Simulation summary

| Compound | Symmetry | Case | Functional | Result |
|---|---|---|---|---|
| Nb3WMo3 | Fmm2 | -0.75% uniaxial strain along [010] | PBEsol | N(E) within ~0.2 eV of EF 0.596 states/eV per atom; ΔE vs. the undeformed cell 0.714 meV/atom; uniaxial normal stress (compression negative) -1.808 GPa |
| orthorhombic C3H20N4Se10 | Fmm2, No. 42 | - | r²SCAN+rVV10 | atomic volume 15.3 Å³/atom |
| tetragonal Ir2Si | I4/mmm, No. 139 | cell parameters taken from Pt2Si | TPSS | theoretical bandgap 0.00 eV |
| EuPd2Si2 | P4/nmm | - | LDA | net magnetization 1.35 μ_B/atom |